Simulation summary

r2SCAN+rVV10 gives monatomic F adsorbed on bare (100)-oriented germanium with p(2×2) dimer buckling (areal density of adsorbates: 0.78 nm⁻²) a shortest bond from adsorbate F to surface Ge of 1.76 Å.